Ca4MgCdP2As2 (space group Cm)
functional: HSE06
distance from phosphorus to the closest atom in its first coordination shell: 2.531 angstrom
longest P–neighbour distance in the first coordination sphere: 2.948 angstrom

GaAl3P3As (space group Pm, #6)
functional: HSE06
distance from phosphorus to the closest atom in its first coordination shell: 2.363 angstrom
longest P–neighbour distance in the first coordination sphere: 2.390 angstrom